TaVP<sub>2</sub>O<sub>10</sub> (#99) by r²SCAN (remark: doubtful: the cell and its end members may not have kept one structure) -> energy of mixing from TaPO5 and VPO5 in the P4/nmm structure 18.04 meV/atom